Calculated properties

According to DFT-PBEsol, Zr3Pt4As4 [I-42m] has a bulk modulus K of 128 GPa.

According to vdW-DF2, Al$_2$Ga$_3$BP$_6$ [Pmm2] has a hole effective mass m$_h$* harmonically averaged over directions of 0.274 m_0.